Computed values

[DFT (r2SCAN)] Sn₆InCuAu₄ (R3): unit-cell edge length a = 7.662 Å, unit-cell parameter c = 16.45 Å
[DFT (r2SCAN)] MoW₂Ta₃ (Pm): unit-cell edge length a = 2.833 Å, length of lattice vector b = 4.534 Å, unit-cell parameter c = 7.830 Å
[hybrid DFT (HSE06)] GaBiO₃ (P2₁/c): unit-cell edge length a = 7.267 Å, length of lattice vector b = 5.218 Å, unit-cell parameter c = 8.822 Å
[DFT (PBEsol)] Ca₂GeAs₂ (Cmc2₁): unit-cell edge length a = 3.946 Å, length of lattice vector b = 19.16 Å, unit-cell parameter c = 6.272 Å, density ρ = 4.238 g/cm3, mean nearest-neighbour (NN) spacing = 2.685 Å, mean bond length at the Ca site for 6-fold coordination = 3.039 Å